Simulation summary

- Al2NP (space group Pmn21), -1.5% biaxial strain in the (001) plane: r²SCAN atomic volume 14.3 A^3/atom
- Mg3CdS4 (space group P-43m), -2.25% uniaxial strain along [001]: r²SCAN atomic volume 23.2 A^3/atom